Calculated properties

r²SCAN gives YMnAl$_{2}$ (Cmcm, no. 63) a magnetisation of 0.48 T and a spin polarisation at Fermi level of -36 %.
r2SCAN+rVV10 gives Ca3Pa2PuAs6 (C2/m) a magnetisation of 0.22 T and a spin polarisation at Fermi level of 84 %.
r2SCAN+U gives K2BaCu(NO2)6 (Fmmm) a magnetisation of 0.037 T.
r2SCAN+U gives CuGaRhO$_{4}$ (P4$_{1}$22, no. 91) a magnetisation of 0.16 T.